α-cristobalite SiO2(101) with 4.9 single silanols per nm², reaction Y-O-H* + ZnEt2 → Y-O-ZnEt* + C2H6 (next cycle's ligand exchange; following O-H* + YCp3 → O-Y(C5H5)2* + CpH and then O-Y(C5H5)2* + H2O → O-Y(C5H5)(OH)* + CpH and then O-Y(C5H5)(OH)* + H2O → O-Y(OH)2* + CpH; the grafted Y is bonded to three O and one OH of the surface), 1.63 nm² cell by r²SCAN+rVV10 (remark: a surface group had already gained or lost an atom, unlike in the equation; the reference surface relaxed to a lower form; the starting fragment isn't quite the equation's; charges from the smooth valence density) -> Bader charge of the reacting O atom at the transition state -1.32 e, Bader charge of the reacting H atom at the transition state 0.43 e, Bader charge of the reacting Zn atom at the transition state 0.94 e, Bader charge of the reacting C atom at the transition state -0.31 e
a-InGaO (In:Ga = 3:1), In atom (bonded to 5 O and 1 H; to 6 O without the defect; 2.18 Å from the defect) at an O vacancy holding one H (charge +1; as H on metal; the missing O was bonded to 3 In and 1 Ga; nearest metals Ga at 2.0 Å, In at 2.1 Å, In at 2.2 Å, In at 2.4 Å and In at 3.6 Å) by r2SCAN (remark: not checked against measurements; a learned potential made the glass; without the cell's charged background, about 0.2 eV higher per unit of positive charge; with the core hole its sign may differ) -> initial-state In 1s binding-energy shift (relative to its element's mean in the defect-free film) 0.20 eV, initial-state In 1s binding-energy shift (relative to the same atom without the defect) 0.45 eV
second intermediate in the aqueous cleavage of the Si-O bond of SiF3-OB(OH)2 (a cluster model of borosilicate glass) by acid hydrolysis with H3O⁺, 3 further explicit waters, etchant at 1 mol/L, associative path; at this point: adduct by ωB97M-V/SMD//B3LYP-D4 -> Si-O Wiberg bond order (bond to the leaving group) 0.65
Al on Ga's site near the interface of Al2O3 on GaN(0001), 6.1 Å into the GaN from interface 1, the Ga face, (0001), of GaN against Al2O3, at a site bonded to 4 N, Fermi level at the VBM of GaN, against fcc Al and α-Ga by HISS (remark: one site in one model; a hybrid's energy for a metal is a doubtful reference; not checked against measurements) -> formation energy (charge 0) -1.95 eV
m-hafnia, Nb–S defect pair (Nb_Hf–S_O), charge 0, spin 1/2, on the O site with 3 Hf at a mean 2.08 Å, about C1 symmetry, nucleus: Hf with 7 O at 2.04 to 2.23 Å, 3.49 Å from the atom with the most spin by HSE06 -> net spin on the atom (in its Voronoi cell) 0.003 electrons, net d spin on the atom (in its PAW sphere) 0.003 electrons
a-GaZnO (Ga:Zn = 2:1), O atom (neighbours Ga at 1.89 Å (which has 4 O), Ga at 1.91 Å (4 O), Zn at 2.11 Å (4 O), Zn at 2.20 Å (4 O)), pristine, quenched model 2, 1 eV broadening, energies calibrated against the measured ZnO peak by r²SCAN with a full core hole (remark: not checked against measurements; a learned potential made the glass) -> peak cross-section of the O K-edge absorption (1st of 2 peaks) 1.53 Mb, peak cross-section of the O K-edge absorption (2nd of 2 peaks) 0.84 Mb
NH3 on (211)-oriented rhodium with a preadsorbed MeCp density of 1.7 × 10¹⁴ cm⁻², slab area 1.78 × 10⁻¹⁴ cm² per cell by rev-vdW-DF2 (remark: this method missed its lab check on clean surfaces; the layer has a lower arrangement that the search missed; the clean surface's cell may differ in width) -> change in adsorption energy from the clean surface (positive if weaker) 0.23 eV
cubic diamond (carbon), substitutional Zr atom, overall spin moment 1 μB when the defect charge is +1, 0 μB when it is 0 by DD-r²SCAN (remark: such values missed their lab check) -> relaxation energy (charge +1, from the geometry of charge 0) 0.26 eV, Huang Rhys factor (charge +1, from the geometry of charge 0) 4.7, effective phonon energy (charge +1, along the +1/0 configuration coordinate) 56 meV, relaxation energy (charge 0, from the geometry of charge +1) 0.26 eV, Huang Rhys factor (charge 0, from the geometry of charge +1) 4.5, effective phonon energy (charge 0, along the +1/0 configuration coordinate) 59 meV